Simulation summary

compound, case, functional, remark, result
amorphous HfO2 with 6.7 OH per nm², "reaction HfCl4 → HfCl3* + Cl* at a full inhibitor layer of methanethiol (bound by MeSH + OH* → CH3S* + H2O; 3.3 per nm²), less one molecule per cell,, 1.19 nm² cell, gas at 10 Pa", transition-state theory on optB88-vdW//r2SCAN+rVV10, not checked against measurements; one patch of a glass that a learned potential made; with estimated vibrations, log10 of the rate constant of the reaction from the adsorbed state in s⁻¹ (250 °C) 5.0
bare TiN(100) surface, "reaction [C6H6N]* + ZrCp(NMe2)3 → NMe2* + [C6H6N]Zr(C5H5)(NMe2)2 (ZrCp(NMe2)3 = (cyclopentadienyl)tris(dimethylamido)zirconium) at a full inhibitor layer of aniline (bound by aniline → C6H6N* + ½ H2; 4.5 per nm²), 1.78 nm² slab cell, gas phase at 10 Pa", transition-state theory on optB88-vdW//r2SCAN+rVV10, "not checked against measurements; from a constrained structure, not a true saddle; its electronic state is in doubt; with estimated vibrations", log10 of the rate constant of the reaction from the adsorbed state in s⁻¹ (250 °C) -47.5
bare Mo(110), "reaction MoF6 → MoF4* + F* + F* at a full inhibitor layer of trimethoxy(propyl)silane (bound by Si(nPr)(OMe)3 → SiC5H13O2* + CH2O* + ½ H2; 2.0 per nm²), 1.54 nm² cell, gas at 10 Pa", transition-state theory on rev-vdW-DF2//r2SCAN+rVV10, "not checked against measurements; from a constrained structure, not a true saddle; the adsorbed precursor is ionized, so this holds only at about one per cell; the inhibitors move aside, over an unknown barrier; the rate leaves out the wait in a deeper state, so may be far too fast; the top may be a constrained point on the way into the layer; with estimated vibrations", log10 of the rate constant of the reaction from the adsorbed state in s⁻¹ (400 °C) 9.3
bare W(110), "reaction MoO2(acac)2 → C10H13MoO6* + H* (by C-H scission; MoO2(acac)2 = bis(acetylacetonato)dioxomolybdenum) at a full inhibitor layer of aniline (bound by aniline → C6H6N* + ½ H2; 2.7 per nm²), 1.48 nm² cell, gas at 10 Pa", transition-state theory on optB88-vdW//r2SCAN+rVV10, not checked against measurements; with estimated vibrations, log10 of the rate constant of the reaction from the adsorbed state in s⁻¹ (250 °C) -7.0
amorphous Si3N4 surface with 4.3 NH2 nm⁻² and 4.3 NH nm⁻², "reaction [C6H5O]* + HfCl4 → Cl* + [C6H5O]HfCl3 at a full inhibitor layer of phenol (bound by phenol → C6H5O* + H*; 1.7 per nm²), less one molecule per cell,, 1.16 nm² slab cell, gas phase at 10 Pa", transition-state theory on HSE06-D3(BJ)//r2SCAN+rVV10, not checked against measurements; an unconfirmed saddle; its edge-sharing tetrahedra may be unusually reactive; one patch of a glass that a learned potential made; the slab has a lower form; with estimated vibrations, log10 of the rate constant of the reaction from the adsorbed state in s⁻¹ (250 °C) -10.0
amorphous SiO2 with 4.1 OH per 100 Å² of surface, "reaction O-[C10H23Si]* + Ru(EtCp)2 → O-Ru(EtCp)* + [C10H23Si]EtCp (Ru(EtCp)2 = bis(ethylcyclopentadienyl)ruthenium) at a full inhibitor layer of (dimethylamino)dimethyl(octyl)silane (bound by SiMe2(nOct)(NMe2) + H* → SiC10H23* + C2H7N; 2.8 per nm²), less one molecule per cell,, 1.45 nm² slab cell, gas phase at 10 Pa", transition-state theory on ωB97M-V//r2SCAN+rVV10, "not checked against measurements; from a constrained structure, not a true saddle; one patch of a glass that a learned potential made; the reference layer relaxed to a lower form; the slab has a lower form; with estimated vibrations", log10 of the rate constant of the reaction from the adsorbed state in s⁻¹ (250 °C) -43.7
wurtzite-type CoO(0001) surface with a bridging OH coverage of 5.7 nm⁻² (model of the native oxide of Co), "reaction RuCpEt(CO)2 → Ru(C5H5)Et(CO)* + CO (RuCpEt(CO)2 = dicarbonyl(cyclopentadienyl)(ethyl)ruthenium), 1.40 nm² slab cell, gas phase at 10 Pa", transition-state theory on rev-vdW-DF2//r2SCAN+rVV10, this method missed its lab check on sticking probabilities; a higher saddle may lie on the way; this method nearly closes the oxide's gap; with estimated vibrations, log10 of the rate constant of the reaction from the adsorbed state in s⁻¹ (250 °C) -2.5
Ru(0001) with O adatoms occupying 25% of the hcp hollow sites in a (2×2) array, "reaction [C4H9S]* + Ru(EtCp)2 → EtCp* + [C4H9S]Ru(EtCp) (Ru(EtCp)2 = bis(ethylcyclopentadienyl)ruthenium) at a full inhibitor layer of butanethiol (bound by BuSH → C4H9S* + ½ H2; 5.7 per nm²), less one molecule per cell,, 1.76 nm² slab cell, gas phase at 10 Pa", transition-state theory on rev-vdW-DF2//r2SCAN+rVV10, "not checked against measurements; an inhibitor lifts off the surface, over an unknown barrier; from a constrained structure, not a true saddle; the reference layer relaxed to a lower form; with estimated vibrations", log10 of the rate constant of the reaction from the adsorbed state in s⁻¹ (250 °C) -35.2
bare copper(111), "reaction HfCl4 → HfCl3* + Cl* at a full inhibitor layer of CF3C2H4SH (bound by CF3C2H4SH → C3H4SF3* + ½ H2; 6.1 per nm²), 1.48 nm² slab cell, gas phase at 10 Pa", transition-state theory on optB88-vdW//r2SCAN+rVV10, "not checked against measurements; a higher saddle may lie on the way; a surface atom is drawn up, over an unknown barrier; an unconfirmed saddle; with estimated vibrations", log10 of the rate constant of the reaction from the adsorbed state in s⁻¹ (250 °C) -16.3
NH2- and H-passivated Si(100)-(2×1) with one of each on every dimer and the NH2 groups lined up on a single side of the row, "reaction [C4H9S]* + MoCl5 → Cl* + [C4H9S]MoCl4 at a full inhibitor layer of butanethiol (bound by BuSH + NH2* → C4H9S* + NH3; 3.4 per nm²), less one molecule per cell,, 1.18 nm² slab cell, gas phase at 10 Pa", transition-state theory on optB88-vdW//r2SCAN+rVV10, not checked against measurements; an unconfirmed saddle; with estimated vibrations, log10 of the rate constant of the reaction from the adsorbed state in s⁻¹ (400 °C) 5.4
"Si0.5Ge0.5(100)-(2×1), with one H on each dimer atom", "reaction Si-H* + B2H6 → Si-B2H5* + H2, 1.22 nm² cell, gas at 10 Pa", transition-state theory on HSE06-D3(BJ)//r2SCAN+rVV10, "r2SCAN+rVV10 missed its lab check on sticking probabilities; an approximate top, which may be no true saddle; one random arrangement of the alloy; with estimated vibrations", log10 of the rate constant of the reaction from the adsorbed state in s⁻¹ (250 °C) -2.9
H/Ge(100)-(2×1) at one H per dimer atom, "reaction MoO2Cl2 → MoO2Cl* + Cl*, 1.28 nm² slab cell, gas phase at 10 Pa", transition-state theory on rev-vdW-DF2//r2SCAN+rVV10, this method missed its lab check on sticking probabilities; a lower path may exist; with estimated vibrations, log10 of the rate constant of the reaction from the adsorbed state in s⁻¹ (250 °C) -2.5
"amorphous MoO3 with 4.1 OH per nm² (a model of molybdenum's native oxide), carrying the product of MoOCl4 → MoOCl3* + Cl*", "reaction MoOCl3* + H2 → MoHCl3(OH)*, 1.46 nm² slab cell, gas phase at 10 Pa", transition-state theory on ωB97M-V//r2SCAN+rVV10, not checked against measurements; one patch of a glass that a learned potential made; the precursor's own reaction is doubtful; with estimated vibrations, log10 of the rate constant of the reaction from the adsorbed state in s⁻¹ (250 °C) -13.9
amorphous Al2O3 with 7.2 OH per 100 Å² of surface, "reaction O-H* + WOCl4 → O-WOCl3* + HCl at a full inhibitor layer of aniline (bound by aniline + OH* → C6H6N* + H2O; 4.5 per nm²), less one molecule per cell,, 1.11 nm² slab cell, gas phase at 10 Pa", transition-state theory on rev-vdW-DF2//r2SCAN+rVV10, "not checked against measurements; from a constrained structure, not a true saddle; one patch of a glass that a learned potential made; the slab has a lower form; the true top may be higher; with estimated vibrations", log10 of the rate constant of the reaction from the adsorbed state in s⁻¹ (400 °C) -2.5
"hydroxylated ZrO2(-111) in the monoclinic phase, with 4.5 bridging OH/nm²", "reaction O-H* + Ru(C6H6)(chd) → O-Ru(chd)(C6H6·H)* (Ru(C6H6)(chd) = (benzene)(1,3-cyclohexadiene)ruthenium), 1.33 nm² slab cell, gas phase at 10 Pa", transition-state theory on ωB97M-V//r2SCAN+rVV10, r2SCAN+rVV10 missed its lab check on sticking probabilities; a higher saddle may lie on the way; a lower path may exist; with estimated vibrations, log10 of the rate constant of the reaction from the adsorbed state in s⁻¹ (250 °C) -14.1
"disordered RuO2 layer on Ru(0001), with 3.8 OH per nm² (a model of ruthenium's native oxide)", "reaction Hf(NMe2)4 → C8H23HfN4* + H* (by C-H scission; Hf(NMe2)4 = tetrakis(dimethylamido)hafnium) at a full inhibitor layer of butanethiol (bound by BuSH + OH* → C4H9S* + H2O; 3.8 per nm²), 1.57 nm² cell, gas at 10 Pa", transition-state theory on r2SCAN+rVV10, not checked against measurements; an unconfirmed saddle; its electronic state is in doubt; one patch of a glass that a learned potential made; with estimated vibrations, log10 of the rate constant of the reaction from the adsorbed state in s⁻¹ (250 °C) -3.7